Computed values

| Formula | Case | Method | Remark | BE(C 1s) relative to E_vac of the surface prior to adsorption (single-line experimental calibration) [eV] |
|---|---|---|---|---|
| amorphous SiO2 with a surface Si-CH3 density of 4.1 nm⁻² | C atom (in C7H6O; bonded to 3 C) of reacted benzaldehyde (turned into C8H9O (with CH3 from the slab, on Si)), adsorbate coverage of 0.69 per nm² | r2SCAN ΔSCF on r2SCAN+rVV10 geometries | its lab check passed, but had no case like this; one small patch, and a learned potential made the glass; other products may be lower | 289.19 |